1. Ni(CH2CHCH2)2 adsorbed on Si-terminated NiSi2(111) precovered with 15.6 Si per nm², 1.15 nm² cell: rev-vdW-DF2 d_min(Ni–Si), adsorbate Ni to surface Si 2.25 Å, d_min(C–Si), adsorbate C to surface Si 1.93 Å, longest nickel-carbon bond length in the adsorbate 2.22 Å, longest C-C bond length in the adsorbate 1.51 Å
2. NiCl* on Cl-precovered Ni-terminated δ-Ni2Si(100) (cell axes ordered b < a < c, 5.7 Cl per nm²), periodic surface cell of 1.05 square nanometres: rev-vdW-DF2 (remark: an adsorbed state may be short-lived) d_min(Ni–Si), adsorbate Ni to surface Si 2.30 Å, shortest adsorbate-surface Ni-Ni bond length 2.49 Å, d_min(Cl–Ni), adsorbate Cl to surface Ni 2.33 Å, nickel–chlorine bond length in the adsorbate 2.21 Å
3. Ni(dmap)2 adsorbed on Ni/Si-terminated NiSi(111) precovered with 3.9 CH3 per nm², 1.54 nm² cell, dmap: 1-dimethylamino-2-propoxide: rev-vdW-DF2 (remark: a bond is so stretched that an adsorbate may be little more than its pieces) d_min(Ni–Si), adsorbate Ni to surface Si 2.15 Å, shortest adsorbate-surface Ni-Ni bond length 2.65 Å, d_min(O–Si), adsorbate O to surface Si 1.69 Å, longest C-C bond length in the adsorbate 1.54 Å, longest carbon-oxygen bond length in the adsorbate 1.46 Å, longest carbon-nitrogen bond length in the adsorbate 1.50 Å